When an N atom (in H3N2; bonded to H and N, and to 2 Mo of the surface) of the adsorbed product of the step N2H4 → NHNH2* + H* (N2H4 dissociates at a bond to H) on bare Mo(110) (coverage 0.89 per nm²) is calculated with RPBE ΔSCF on r²SCAN+rVV10 geometries (remark: not checked against measurements; the product may have lower forms), the binding-energy shift ΔE$_B$ of the N 1s level from that of N bound to 2 H and one N in gaseous N$_2$H$_4$ after addition of the adsorbate-free surface's work function φ is -2.22 eV.
When the etch step (*O)3Si(OH) + HF(g) → (*O)3SiF + H2O(g) (HF replacing OH) on amorphous SiO$_2$ surface with an OH density of 4.1 nm⁻² (site with one Si atom initially bonded to four O atoms (1.59, 1.61, 1.64, 1.65 Å), 1.45 nm² surface cell) is calculated with r²SCAN+rVV10 (remark: not checked against measurements; one patch of a glass that a learned potential made; one site of one small amorphous model; the surface is metastable, as it has a lower form), the E$_{ads}$ of the reactant prior to reaction (more negative = stronger binding) is -0.74 eV, the E$_{rxn}$, isolated reactants to isolated products is -0.16 eV, the reaction energy from the separated reactants to the separated products, at the best site found is -0.30 eV, the energy change from the separated reactants to the products as adsorbed, desorption not included is -0.87 eV and the desorption energy of the product molecule is 0.71 eV.
When an O atom (bonded to 4 Ga at 1.93 to 2.16 Å) in amorphous indium gallium zinc oxide with an atomic ratio of In:Ga:Zn = 1:4:1 (quenched, defect-free, sample ID 2) is calculated with r²SCAN with semicore states (remark: such values missed their lab check; a learned potential made the glass), the ¹⁷O quadrupolar coupling constant C_Q is -2.89 MHz.
When the band of the rock of CH3 bonded to Si (mixed with the antisymmetric Si-C stretch of CH3 bonded to Si; the 3rd highest in wavenumber of 3 such; 3 modes per cell) at the reacting site after the step Ge-H* + SiMe3(NMe2) → Ge-SiMe3* + HNMe2 on H-terminated Ge(100)-(2×1) (one H per dimer atom) (1.3 nm² per periodic cell) is calculated with rev-vdW-DF2 (remark: the product may have lower forms), the intensity-weighted average harmonic wavenumber is 676 cm⁻¹.
When anatase-phase TiO$_2$ in which tellurium replaces 1 of the titanium atoms in 16 formula units (stress-free, space group C2, the ideal anatase cell's axes a ≤ b) is calculated with r²SCAN+rVV10 (remark: not checked against measurements; functionals give different space groups; includes local shifts around the defects), the average Ti polar off-centering along a is 0.002 angstrom, the avg. Ti polar shift ∥ b is 0.002 angstrom, the mean Ti polar displacement along the c axis is 0.000 angstrom and the ionic contribution to the polarization based on formal charges is 0.3 μC/cm2.
We ran rev-vdW-DF2 on the (021) surface of ZrSi2 [Cmcm] (outer planes as cut: Si/Si/Si/Zr at depths of 0.0/0.9/1.3/2.0 Å, axes: 3.7 × 14.8 × 3.7 Å) (remark: not checked against measurements; the surface reconstructs far from this termination) and found that its surface energy per unit area (at mid-range chemical potentials) is 1.82 J/m^2, its surface energy per unit area (Si-poor limit) is 1.84 J/m^2 and its surface energy per unit area (Si-rich limit) is 1.79 J/m^2.
We ran r²SCAN-D4//ωB97X-D3(BJ) on the gas-phase dissociation PH2(NHtBu) → PH(NHtBu) + H (remark: not checked against measurements) and found that its bond strength (BDE, 0 K) is 3.03 eV.
When Rh(211) with adsorbed O$_2$ is calculated with rev-vdW-DF2 (remark: some starts fell apart, so it may be short-lived), the adsorption zero-point energy difference, adsorbed minus free state is 0.05 eV, the Bader net charge Q$_{ads}$ is -0.62 e, the ΔΦ (after minus before adsorption) at one adsorbate per 1.07 nm² is 0.40 eV and the highest harmonic wavenumber of the adsorbate is 789 cm⁻¹.
When Si-terminated HfSi(210) (lattice parameters b < c < a) covered with atomic bromine (slab cell with a surface area of 1.07 nm²) is calculated with rev-vdW-DF2, the work function for an areal density of 0.9 adsorbates per nm² is 4.91 eV, the mean Bader charge per adsorbate at 0.9 per nm² is -0.58 e, the work function for an areal density of 1.9 adsorbates per nm² is 5.25 eV, the mean Bader charge per adsorbate at 1.9 per nm² is -0.55 e, the work function for an areal density of 2.8 adsorbates per nm² is 5.56 eV and the mean Bader charge per adsorbate at 2.8 per nm² is -0.54 e.
We ran r²SCAN+rVV10 on the reaction Si-N + HBr → Si-Br + H-N of one molecule with one Si-N bond in amorphous SiCN:H with a hydrogen content of 39 at.% (simulation cell Si$_{36}$N$_{22}$C$_{28}$H$_{54}$) (at one 1.77 Å bond picked as typical, with the attacked Si bonded to 3 N and 1 C, and the leaving N to 3 Si at angles of 118° and 122° to the bond, in the product) (remark: the glass is a bond-switching model) and found that its net charge on the attacked Si by Bader partitioning is 2.91 e, its leaving N Bader charge is -2.03 e, its QTAIM charge of the molecule's Br atom is -0.72 e and its net atomic charge of the transferred H from Bader analysis is 0.47 e.
We ran PBEsol on Mg/Hf co-substituted wurtzite AlN with cation-site fractions of 8.33% Mg and 8.33% Hf ((0001) film, biaxial strain ε = -2%, one quasi-random cation arrangement in an Al$_{40}$Mg$_4$Hf$_4$N$_{48}$ cell) (remark: the same calculation in r2SCAN+rVV10 missed its lab check) and found that its thickness-mode electromechanical coupling coefficient kt² is 6.9 %.
We ran transition-state theory with Eckart tunneling on r²SCAN-D4//ωB97X-D3(BJ) on the gas-phase silylation reaction CrO$_2$Cl$_2$ + SiH$_4$ → CrO$_2$(SiH$_3$)Cl + HCl (remark: not checked against measurements; a lower saddle may exist) and found that its log10(k$_∞$/cm³ molecule⁻¹ s⁻¹) at 100 °C is -35.9, its log10(k$_∞$/cm³ molecule⁻¹ s⁻¹) at 200 °C is -31.1, its log10(k$_∞$/cm³ molecule⁻¹ s⁻¹) at 300 °C is -27.9 and its log10(k$_∞$/cm³ molecule⁻¹ s⁻¹) at 400 °C is -25.6.
We ran r²SCAN-D4//ωB97X-D3(BJ) on the gas-phase dissociative electron attachment e⁻ + AlH(OiPr) → AlH + OiPr⁻ (remark: not checked against measurements) and found that its thermochemical threshold at 0 K is 1.97 eV.
We ran ωB97M-V//ωB97X-D3(BJ) on gaseous Sn(OMe)3 (name: trimethoxotin) and found that its O 2p contribution to the hole orbital after ionisation without geometry relaxation is 40 %, its Sn 5s contribution to the hole orbital after ionisation without geometry relaxation is 27 %, its Sn 5p contribution to the hole orbital after ionisation without geometry relaxation is 21 %, its C 2p contribution to the hole orbital after ionisation without geometry relaxation is 4 % and its RMS radius of the orbital vacated by vertical ionization is 2.0 angstrom.
When the reactant complex of the gas-phase reaction Mo(CO)5 + SiH3OH → MoH(OSiH3)(CO)5 (singlet; second reactant: a molecular model of a lone silanol, in its smallest model; surface modeled: silica) is calculated with PBE0-D3(BJ)//ωB97X-D3(BJ) (remark: not checked against measurements), the H − H(separated reactants) at 298 K is -76.5 kJ mol⁻¹.
We ran HSE06+rVV10 on r²SCAN+rVV10 geometries on one Ir atom on a free-standing h-BN monolayer with a four-atom vacancy (one B atom plus its three nearest neighbors removed) (remark: the same calculation in r2SCAN+rVV10 missed its lab check) and found that its E$_{sheet}$ + E$_{free}$ atom − E$_{sheet}$+atom at the most stable site is 5.85 eV, its ΔE$_{TS}$ for atom permeation, referenced to the gas-phase atom is -5.86 eV, its lowest-energy-site energy with respect to an adatom on the pristine monolayer is -4.95 eV and its saddle-point energy for permeation through the sheet, relative to an adatom on the pristine sheet is -4.96 eV.